crystal & system & theory & remark & result \\
\hline
Al(110) slab, initially bare, with Br surface coverage of 17.8 atoms per square nanometre & removal of one surface atom as AlBr2(g), simulation cell with a 0.90 nm² cross-section parallel to the surface & RPBE//r2SCAN+rVV10 & not checked against measurements; a rebuilt layer, which a real surface needn't reach; an upper bound & minimum removal energy over the sites sampled, any ligands coming from the surface -1.13 eV \\
SiBrN(CH3)2 adsorbed on Si-terminated hexagonal MoSi2(10-11) & - & rev-vdW-DF2 & this method missed its lab check & ΔE$_{f}$ (references: CH$_{4}$(g), NH$_{3}$(g), SiH$_{4}$(g), HBr(g), H$_{2}$(g)) -0.97 eV \\